RhCoAl₂ (space group P4/mmm), +1.5% strain along [100], no Poisson relaxation by GGA-PBE => frequency of the lowest Γ-point optical mode (negative values denote imaginary frequencies) 154.0 cm^-1